Computed values

[an optimally tuned hybrid (PBE-based, with a spin-orbit correction)] KTl2LaS3 [P21/m]: excess of the minimum direct energy gap over E_g as predicted by the optimally tuned hybrid = 0.20 eV
[an optimally tuned hybrid (PBE-based, with a spin-orbit correction)] Cu3TaTe4 [P-43m]: excess of the minimum direct energy gap over E_g as predicted by the optimally tuned hybrid = 0.62 eV
[an optimally tuned hybrid (PBE-based, with a spin-orbit correction)] NaIrSe2 [P63/mmc]: excess of the minimum direct energy gap over E_g as predicted by the optimally tuned hybrid = 0.10 eV
[an optimally tuned hybrid (PBE-based, with a spin-orbit correction)] CaSnO3 [Pnma]: excess of the minimum direct energy gap over E_g as predicted by the optimally tuned hybrid = 0.09 eV
[an optimally tuned hybrid (PBE-based, with a spin-orbit correction)] Li2GaGeO3N [Pmn21]: excess of the minimum direct energy gap over E_g as predicted by the optimally tuned hybrid = 0.07 eV
[an optimally tuned hybrid (PBE-based, with a spin-orbit correction)] In4Te7Se3 [Pm]: excess of the minimum direct energy gap over E_g as predicted by the optimally tuned hybrid = 0.02 eV
[an optimally tuned hybrid (PBE-based)] SmHfZr4GeNbO16 [P2221] (remark: 4f levels left out): excess of the minimum direct energy gap over E_g as predicted by the optimally tuned hybrid = 0.00 eV, tuned short-range exact-exchange mixing parameter = 24.7 %, Wannier spread Ω of the orbital used for tuning = 1.14 Å²
[an optimally tuned hybrid (PBE-based, with a spin-orbit correction)] CrVO4-type InPO4 [Cmcm]: excess of the minimum direct energy gap over E_g as predicted by the optimally tuned hybrid = 0.31 eV
[an optimally tuned hybrid (PBE-based, with a spin-orbit correction)] Zn2TeS [I-42d]: excess of the minimum direct energy gap over E_g as predicted by the optimally tuned hybrid = 0.00 eV
[an optimally tuned hybrid (PBE-based, with a spin-orbit correction)] NaBiCl4 [P21212]: excess of the minimum direct energy gap over E_g as predicted by the optimally tuned hybrid = 0.23 eV
[an optimally tuned hybrid (PBE-based, with a spin-orbit correction)] PtGeIrAsS2 [Pca21]: excess of the minimum direct energy gap over E_g as predicted by the optimally tuned hybrid = 0.06 eV
[an optimally tuned hybrid (PBE-based, with a spin-orbit correction)] BeGaHfN3 [Cc]: excess of the minimum direct energy gap over E_g as predicted by the optimally tuned hybrid = 0.37 eV
[an optimally tuned hybrid (PBE-based, with a spin-orbit correction)] ZnGaAsS [R3m]: excess of the minimum direct energy gap over E_g as predicted by the optimally tuned hybrid = 0.00 eV
[an optimally tuned hybrid (PBE-based, with a spin-orbit correction)] Ge11Si3Se20S8 [P222]: excess of the minimum direct energy gap over E_g as predicted by the optimally tuned hybrid = 0.06 eV
[an optimally tuned hybrid (PBE-based, with a spin-orbit correction)] GaAlF4 [Cc]: excess of the minimum direct energy gap over E_g as predicted by the optimally tuned hybrid = 0.59 eV
[an optimally tuned hybrid (PBE-based, with a spin-orbit correction)] YCuZn2Te4 [R3m]: excess of the minimum direct energy gap over E_g as predicted by the optimally tuned hybrid = 0.83 eV
[an optimally tuned hybrid (PBE-based, with a spin-orbit correction)] Li7NbO6 [R3]: excess of the minimum direct energy gap over E_g as predicted by the optimally tuned hybrid = 0.25 eV
[an optimally tuned hybrid (PBE-based, with a spin-orbit correction)] Ba4Al6O13 [C2]: excess of the minimum direct energy gap over E_g as predicted by the optimally tuned hybrid = 0.06 eV
[an optimally tuned hybrid (PBE-based, with a spin-orbit correction)] CsK2Sb [Fm-3m]: excess of the minimum direct energy gap over E_g as predicted by the optimally tuned hybrid = 0.00 eV
[an optimally tuned hybrid (PBE-based, with a spin-orbit correction)] NaCuAl2Te4 [I-4]: excess of the minimum direct energy gap over E_g as predicted by the optimally tuned hybrid = 0.00 eV
[an optimally tuned hybrid (PBE-based, with a spin-orbit correction)] 2H-WSe2: excess of the minimum direct energy gap over E_g as predicted by the optimally tuned hybrid = 0.31 eV
[an optimally tuned hybrid (PBE-based, with a spin-orbit correction)] AlAsO4 [P2/c]: excess of the minimum direct energy gap over E_g as predicted by the optimally tuned hybrid = 0.00 eV
[an optimally tuned hybrid (PBE-based, with a spin-orbit correction)] MoN2H2 [P63/mmc]: excess of the minimum direct energy gap over E_g as predicted by the optimally tuned hybrid = 0.00 eV
[an optimally tuned hybrid (PBE-based, with a spin-orbit correction)] GaAlGeSiAs2 [Pmn21]: excess of the minimum direct energy gap over E_g as predicted by the optimally tuned hybrid = 0.00 eV
[an optimally tuned hybrid (PBE-based, with a spin-orbit correction)] YScB2N4 [R-3m]: excess of the minimum direct energy gap over E_g as predicted by the optimally tuned hybrid = 0.58 eV
[an optimally tuned hybrid (PBE-based, with a spin-orbit correction)] Sr4HfO6 [R-3c]: excess of the minimum direct energy gap over E_g as predicted by the optimally tuned hybrid = 0.00 eV
[an optimally tuned hybrid (PBE-based, with a spin-orbit correction)] Tl2Hg4AlBr3Cl6 [P1]: excess of the minimum direct energy gap over E_g as predicted by the optimally tuned hybrid = 0.10 eV
[an optimally tuned hybrid (PBE-based, with a spin-orbit correction)] WN2 [P-6m2]: excess of the minimum direct energy gap over E_g as predicted by the optimally tuned hybrid = 0.28 eV
[an optimally tuned hybrid (PBE-based, with a spin-orbit correction)] MgMoSeO6 [P21212]: excess of the minimum direct energy gap over E_g as predicted by the optimally tuned hybrid = 0.04 eV
[an optimally tuned hybrid (PBE-based, with a spin-orbit correction)] MoO3 [P31m]: excess of the minimum direct energy gap over E_g as predicted by the optimally tuned hybrid = 0.38 eV
[an optimally tuned hybrid (PBE-based, with a spin-orbit correction)] W2Si3O12 [C2/c]: excess of the minimum direct energy gap over E_g as predicted by the optimally tuned hybrid = 0.00 eV
[an optimally tuned hybrid (PBE-based, with a spin-orbit correction)] Be3SiAs2Te2 [P-4m2]: excess of the minimum direct energy gap over E_g as predicted by the optimally tuned hybrid = 0.03 eV